Calculated properties

rev-vdW-DF2 predicts that P in place of one Sc atom 2.6 Å below the Sc-terminated ScSi(010) surface (axes c < a < b, P relaxes off the site) (remark: this method missed its lab check on pure metals) has a substitution energy E_sub with PH₃ gas minus 3/2 H₂ as the P reservoir and solid Sc as the Sc reservoir of 2.46 eV and an energy change on moving the impurity to this site from an equivalent site 4.8 Å below the surface of -0.16 eV.
r2SCAN+rVV10 predicts that the reaction OH(surface) + HBr(g) → Br(surface) + H2O(g) on hydroxylated monoclinic HfO₂(001), with 7.6 bridging OH per nm², after replacing 7.6 OH per nm² by Br (1.05 nm² surface cell) (remark: not checked against measurements) has a mean differential reaction energy over the range from zero to this coverage of 0.19 eV and a ΔEr averaged over the coverage interval starting at 5.7 nm⁻² and ending at this coverage of 0.52 eV.
r2SCAN with semicore states predicts that an O atom (bonded to 3 In and 1 Zn at 1.90 to 2.45 Å) in amorphous InGaZnO₄ quenched at 3 K/ps (undefected host, quenched structure no. 7) (remark: such values missed their lab check; a learned potential made the glass) has a ¹⁷O QCC (C_Q) of 2.85 MHz.
HSE06 on r2SCAN+rVV10 geometries predicts that defect-pyrochlore AgNbO3 (stress-free, space group P1) (remark: not checked against measurements; functionals give different forms of the defect-pyrochlore cell; the defect-pyrochlore cell's phonons weren't tested) has a calculated E_gap of 2.60 eV.
HSE06-D3(BJ)//r2SCAN+rVV10 predicts that the reaction Zn(CH3)2* → Zn vacancy + Zn(CH3)2(g) at a top Zn atom (originally bonded to 5 F) on ZnF2(110) (1.65 nm² cell) (remark: not checked against measurements; a state may be metastable) has an etch product desorption energy of 0.54 eV.
scalar-relativistic Hartree-Fock predicts that an isolated pair of neutral He and Tc atoms (lowest electronic state found, relative to the separate atoms) (remark: not checked against measurements) has an interaction energy ΔE_int at 1.3 Å of 6.528 eV, an interaction energy ΔE_int at 1.4 Å of 4.661 eV, an interaction energy ΔE_int at 1.5 Å of 3.407 eV, an interaction energy ΔE_int at 1.6 Å of 2.596 eV, an interaction energy ΔE_int at 1.8 Å of 1.589 eV and an interaction energy ΔE_int at 2 Å of 1.053 eV.
r2SCAN-D4//ωB97X-D3(BJ) gives the gas-phase electron-impact dissociative ionization GeBr₂I + e⁻ → I⁺ + GeBr₂ + 2e⁻ (remark: not checked against measurements) a thermochemical threshold Eth(0 K) of 11.46 eV.
r2SCAN+rVV10 gives SiCl₄ on clean Ni(100) (coverage 1.04 per nm², reacted: split into SiCl (on Ni) and 3 × Cl (on Ni), 3 Si-Cl bonds opened) (remark: this method missed its lab check; other products may be lower) an energy change on reactive adsorption of the gas-phase molecule (negative if exothermic) of -5.38 eV.
RPBE predicts that Ir di-vacancy in cubic Ir (iridium) (Fm3̄m, no. 225) (remark: the same calculation in r2SCAN missed its lab check on diffusion in compounds, but not in pure metals) has an E_form of 3.07 eV.
ωB97M-V/SMD//B3LYP-D4 gives aqueous Si-O scission with NH₃ as the etching species (Si(OH)₃-OSiH₃ cluster for SiO₂) (microsolvated by 3 extra waters, 1 mol/L etchant, associative route) (remark: this method missed its lab check) a reactant-complex free energy at 25 °C, referenced to the free reactants of 25.0 kJ/mol, a free energy of the Si–N bond-forming transition state TS1 relative to the isolated reactants at 25 °C of 50.7 kJ/mol, a ΔG(separated reactants → intermediate adduct) at 25 °C of 40.2 kJ/mol, a G(TS2) − G(separated reactants) for the Si–O bond-breaking step at 25 °C of 114.7 kJ/mol and a Gibbs energy ΔG of the post-reactive complex relative to the reactants at infinite separation (25 °C) of 79.9 kJ/mol.
PBEsol on HSE06 geometries predicts that a Cl atom occupying an O lattice site (ClO) in monoclinic zirconium oxide (P2₁/c, no. 14) (charge 0, spin 1/2, on the O site with 3 Zr at a mean 2.09 Å, about C1 symmetry, nucleus: Zr with 7 O at 2.06 to 2.28 Å, 3.12 Å from the atom with the most spin) has a Voronoi atomic spin population ρ of 0.153 electrons.
harmonic transition-state theory on rev-vdW-DF2 predicts that the reaction Ru(EtCp)2* → Ru(cyclo[C(CHCH3)CHCHCHCH])(EtCp)* + H* on Ru(0001) precovered with 3.8 NH per nm² (1.59 nm² cell) (remark: this method missed its lab check on clean surfaces' barriers; may be too fast, as any rise to the separated fragments isn't counted) has a 200 °C forward rate constant, log10(k/s⁻¹) of 7.4, a 300 °C forward rate constant, log10(k/s⁻¹) of 8.4 and a 400 °C forward rate constant, log10(k/s⁻¹) of 9.1.